| crystal | case | method | remark | result |
|---|---|---|---|---|
| bare Si(100) slab with p(2×2) dimer buckling | surface Si atom (bonded to 3 Si, and to N of the adsorbate; 0.3 Å below the adsorbate-free surface's top heavy atom; one of 2 alike) beside reacted N2H4 (split into 2 × NH2 (on Si)), adsorbate coverage of 0.85 per nm² | PBEsol ΔSCF on r²SCAN+rVV10 geometries | other products may be lower | Si 2p3/2 XPS peak position on a binding-energy scale zeroed at the adsorbate-free surface's vacuum level and calibrated with one measured line 104.72 eV; EB(Si 2p3/2) − EB(substrate Si 2p3/2) 0.38 eV |
| a-SiO2 (4.1 Si-CH3/nm²) | surface Si atom (bonded to 3 O, and to O of the adsorbate; 1.9 Å below the adsorbate-free surface's top heavy atom) beside reacted H2O2 (split into OH (on Si) and CH4O (with CH3 from the slab, with no bond to the surface)), adsorbate coverage of 0.69 per nm² | r²SCAN ΔSCF on r²SCAN+rVV10 geometries | its lab check passed, but had no case like this; one small patch, and a learned potential made the glass; other products may be lower | Si 2p3/2 XPS peak position on a binding-energy scale zeroed at the adsorbate-free surface's vacuum level and calibrated with one measured line 107.75 eV; EB(Si 2p3/2) − EB(substrate Si 2p3/2) -0.34 eV; ΔBE_initial(Si 2p3/2) vs. substrate peak -0.48 eV; Si 2p3/2 XPS shift due to final-state effects, measured from the substrate's own peak 0.14 eV |